1. monoclinic Fe3 O6 Rb1 Sr1 (space group P21, monoclinic): r2SCAN+U shear modulus G 17 GPa, modulus of elasticity in tension 45 GPa
2. LiSr3OsO6 (space group R-3c): r2SCAN shear modulus G 57 GPa, modulus of elasticity in tension 146 GPa
3. Ti3Mo2Mn4Al3C6 (space group Cmcm): PBEsol shear modulus G 129 GPa, modulus of elasticity in tension 315 GPa
4. rhombohedral C9 Sc2 Ta7 Zr2 (space group R-3m, rhombohedral): r2SCAN shear modulus G 177 GPa, modulus of elasticity in tension 431 GPa
5. monoclinic Co1 F6 Mn1 (space group P2/c, monoclinic): r2SCAN+U shear modulus G 34 GPa, modulus of elasticity in tension 74 GPa
6. trigonal Al1 Ga1 Mn1 Se1 Te3 (space group P3m1, trigonal): r2SCAN+rVV10 shear modulus G 17 GPa, modulus of elasticity in tension 43 GPa
7. rhombohedral Bi2 S3 Sb2 (space group R-3m, rhombohedral): r2SCAN+D4 shear modulus G 19 GPa, modulus of elasticity in tension 48 GPa
8. tetragonal Co2 Pd2 Sn3 Zr3 (space group I-4m2, tetragonal): r2SCAN shear modulus G 64 GPa, modulus of elasticity in tension 167 GPa